[DFT-r2SCAN] amorphous InGaZnO4, Ga atom (bonded to 4 O; 3.46 Å from the defect) at an O vacancy (charge 0; the missing O was bonded to 1 In, 2 Ga and 1 Zn; nearest metals Ga at 1.5 Å, Ga at 1.7 Å, Zn at 2.2 Å, In at 2.4 Å and Ga at 3.5 Å) (remark: not checked against measurements; a learned potential made the glass; with the core hole its sign may differ): initial-state gallium 1s core-electron binding energy minus its mean value in the film without defects = -0.39 eV, Ga 1s BE shift (initial state only, same atom, defective minus pristine) = 0.02 eV